DFT results

Fe3PdN in Pm-3m, -1.5% biaxial strain in the (001) plane | GGA-PBEsol | magnetic moment per atom 1.55 μB/atom
Na2Mn2F7 in Imm2 | PBE+U | magnetic moment per atom 0.82 μB/atom